CH3CH2OH/Ru(0001) precovered with p-cymene at a density of 0.6 nm⁻², 1.59 nm² cell, cymene: p-cymene by rev-vdW-DF2 (remark: this method missed its lab check on clean surfaces) => adsorption energy (negative if bound) -0.74 eV